In4ZnP4S (R3m), electron transport by HSE06 + SOC → Seebeck coefficient at 600 K (doping 1e+18 per cm³) -312 μV/K, Seebeck coefficient at 600 K (doping 1e+19 per cm³) -138 μV/K, Seebeck coefficient at 600 K (doping 1e+20 per cm³) -43 μV/K